{"compound": "second intermediate in the aqueous cleavage of the Si-O bond of Si-OH at a corner of the cube Si8O12, whose other corners bear H (a cluster model of SiO2) by HF2⁻", "system": "3 further explicit waters, etchant at 1 mol/L, associative path; at this point: adduct", "method": "ωB97M-V/SMD//B3LYP-D4", "Wiberg bond order between the central Si and the leaving O": 0.42, "q_IAO(central Si) [e]": 1.94, "IAO-derived partial atomic charge on the O being displaced [e]": -0.73, "Wiberg bond index (WBI) for the new Si-F bond": 0.60}
{"compound": "the first transition state in the aqueous cleavage of the Si-O bond of Si(OH)2F-OH by water (helped by H3PO4)", "system": "3 further explicit waters, etchant at 1 mol/L, associative path; at this point: Si-O forms", "method": "ωB97M-V/SMD//B3LYP-D4", "Wiberg bond order between the central Si and the leaving O": 0.75, "q_IAO(central Si) [e]": 1.96, "IAO-derived partial atomic charge on the O being displaced [e]": -0.90, "WBI of the forming Si–O bond": 0.23}
{"compound": "the first transition state in the aqueous cleavage of the Si-O bond of Si(CH3)2(OH)-OSiH3 (a cluster model of a low-k organosilicate) by HO2⁻ (keeping its O-O bond)", "system": "3 further explicit waters, etchant at 1 mol/L, associative path; at this point: Si-O forms", "method": "ωB97M-V/SMD//B3LYP-D4", "Wiberg bond order between the central Si and the leaving O": 0.61, "q_IAO(central Si) [e]": 1.67, "IAO-derived partial atomic charge on the O being displaced [e]": -1.03, "WBI of the forming Si–O bond": 0.21}
{"compound": "transition state in the aqueous cleavage of the Si-O bond of Si(CH2Cl)(CH3)2-OSiH3 (a cluster model of a silylated oxide or low-k film) by water (helped by H3PO4)", "system": "3 further explicit waters, etchant at 1 mol/L, direct path with no adduct; at this point: Si-O forms, Si-O breaks and 4 H transfers", "method": "ωB97M-V/SMD//B3LYP-D4", "Wiberg bond order between the central Si and the leaving O": 0.11, "q_IAO(central Si) [e]": 1.53, "IAO-derived partial atomic charge on the O being displaced [e]": -0.90, "WBI of the forming Si–O bond": 0.53}
{"compound": "the second transition state in the aqueous cleavage of the Si-O bond of Si(OH)3-OGe(OH)3 (a cluster model of SiGe's oxide) by OH⁻ with N(CH3)4⁺", "system": "3 further explicit waters, etchant at 1 mol/L, its parts already together, associative path; at this point: Si-O breaks", "method": "ωB97M-V/SMD//B3LYP-D4", "Wiberg bond order between the central Si and the leaving O": 0.25, "q_IAO(central Si) [e]": 1.88, "IAO-derived partial atomic charge on the O being displaced [e]": -0.98}
{"compound": "the second intermediate in the aqueous cleavage of the Si-O bond of Si(OH)F2-OSi(OH)3 (a cluster model of SiO2) by OH⁻ with N(CH3)4⁺", "system": "3 further explicit waters, etchant at 1 mol/L, its parts already together, associative path; at this point: adduct", "method": "ωB97M-V/SMD//B3LYP-D4", "Wiberg bond order between the central Si and the leaving O": 0.66, "q_IAO(central Si) [e]": 1.94, "IAO-derived partial atomic charge on the O being displaced [e]": -1.03}
{"compound": "intermediate in the aqueous cleavage of the Si-O bond of Si(CH3)2(OH)-OSi(OH)3 (a cluster model of a low-k organosilicate) by HO2⁻ (keeping its O-O bond)", "system": "3 further explicit waters, etchant at 1 mol/L, associative path; at this point: adduct", "method": "ωB97M-V/SMD//B3LYP-D4", "Wiberg bond order between the central Si and the leaving O": 0.66, "q_IAO(central Si) [e]": 1.65, "IAO-derived partial atomic charge on the O being displaced [e]": -1.01}
{"compound": "second activated complex formed when an aqueous HF2⁻ ion cleaves the silicon–oxygen bond of the SiO2 model compound Si(OH)2F-OSi(OH)3", "system": "2 further explicit waters, etchant at 1 mol/L, associative path; at this point: Si-O breaks and H transfer", "method": "ωB97M-V/SMD//B3LYP-D4", "Wiberg bond order between the central Si and the leaving O": 0.37, "q_IAO(central Si) [e]": 1.97, "IAO-derived partial atomic charge on the O being displaced [e]": -0.91}
{"compound": "fourth intermediate in the aqueous cleavage of the Si-O bond of SiF3-OHf(OH)3 (a cluster model of a silicate of Hf) by water", "system": "3 further explicit waters, in pure water, associative path; at this point: adduct", "method": "ωB97M-V/SMD//B3LYP-D4", "Wiberg bond order between the central Si and the leaving O": 0.43, "q_IAO(central Si) [e]": 1.94, "IAO-derived partial atomic charge on the O being displaced [e]": -0.82}
{"compound": "second transition state in the aqueous cleavage of the Si-O bond of Si(OH)2-O in the ring Si(OH)2O(SiH2O)4 (a cluster model of SiO2) by H3PO4 with H3O⁺", "system": "3 further explicit waters, etchant at 1 mol/L, its parts already together, associative path; at this point: H transfer", "method": "ωB97M-V/SMD//B3LYP-D4", "Wiberg bond order between the central Si and the leaving O": 0.44, "q_IAO(central Si) [e]": 1.87, "IAO-derived partial atomic charge on the O being displaced [e]": -0.91}
{"compound": "first transition state in the aqueous cleavage of the Si-O bond of Si-OH at a corner of the cube Si8O12, whose other corners bear H (a cluster model of SiO2) by HF", "system": "3 further explicit waters, etchant at 1 mol/L, associative path; at this point: Si-F forms and 2 H transfers", "method": "ωB97M-V/SMD//B3LYP-D4", "Wiberg bond order between the central Si and the leaving O": 0.74, "q_IAO(central Si) [e]": 1.91, "IAO-derived partial atomic charge on the O being displaced [e]": -0.91, "WBI of the forming Si–F bond": 0.35}
{"compound": "transition state of the first step in aqueous-phase Si-O cleavage of the SiO2 model compound Si(OH)2F-OSi(OH)3 by H2O", "system": "2 further explicit waters, in pure water, associative path; at this point: Si-O forms", "method": "ωB97M-V/SMD//B3LYP-D4", "Wiberg bond order between the central Si and the leaving O": 0.70, "q_IAO(central Si) [e]": 1.96, "IAO-derived partial atomic charge on the O being displaced [e]": -1.03, "WBI of the forming Si–O bond": 0.22}